Formula, Space group, Case, Method, Remark, Net spin moment of the cell [μB], Largest spin moment on one atom [μB]
MnO2, P42nm, "Nb substituting for Mn, 1 in 12", DFT (PBE), "doubtful: the moment doesn't fit the electron count, so bands are partly filled on this k-mesh", 2.92, 2.657
Sc2GaAl3N6, Cm, "neutral Sc vacancy (site 1 of 2), 36-atom cell", r2SCAN meta-GGA, -, 3, 0.536